DFT results

Sc4AsP2Te [Cmmm] / GGA-PBEsol / lowest Γ-point phonon frequency excluding acoustic modes (imaginary reported as negative): 105.8 cm^-1
ZnSn2O5 [Cmcm] / SevenNet-l3i5 (machine-learned potential) / E_f: -1.5 eV atom⁻¹
SrLaAu2P2 [P-3m1], fixed SrLaPt2P2 cell / PET-MAD-S 1.6 (machine-learned potential) (remark: without LO-TO splitting) / ω_max(Γ): 277 cm^-1
Pt3Pd [I4/mmm], (001)-plane biaxial strain: +3%, cell clamped out of plane / HSE06 hybrid DFT / electronic DOS in a window of about ±0.2 eV centered on the Fermi energy: 1.267 states/eV per atom / average electron speed at the Fermi level: 3.327 10⁵ m/s / ΔE vs. the undeformed cell: 38.13 meV/atom / half-trace of the in-plane stress tensor (compression negative): 12.43 GPa